{"compound": "C8H5BrN2O6", "space_group": "P-1", "method": "rVV10", "formation energy [eV per atom]": -0.28}
{"compound": "Bi5Sb3O14", "space_group": "P-1", "method": "r2SCAN meta-GGA", "remark": "doubtful: it includes the strain energy of another functional's geometry", "formation energy [eV per atom]": -1.36}
{"compound": "TiAl5TaFe2 intermetallic", "space_group": "Cm", "method": "r2SCAN meta-GGA", "formation energy [eV per atom]": -0.19}
{"compound": "Pb2NiO3F", "space_group": "P4/nmm", "method": "DFT-LDA", "remark": "doubtful: it includes the strain energy of another functional's geometry", "formation energy [eV per atom]": -1.47}